Calculated properties

Compound  System  Theory  Remark  Result
Si–N glass (42.9 at.% Si and 57.1 at.% N)  Cd<sub>Si</sub> defect, site-averaged, E<sub>F</sub> at VBM, referenced to hcp Cd and elemental Si  DFT (r2SCAN)  the same calculation in HSE06 failed its lab check in oxides; a learned potential made the glass  formation energy (charge -1) 6.35 eV; formation energy (charge -2) 6.99 eV
La<sub>0.4</sub>O<sub>0.6</sub> glass  C<sub>La</sub> defect, mean over sites, Fermi level at the valence band's top, against graphite and double hcp La  DFT (r2SCAN)  the same calculation in HSE06 failed its lab check; a learned potential made the glass  formation energy (charge +1) 3.61 eV; formation energy (charge 0) 6.94 eV; formation energy (charge -1) 8.79 eV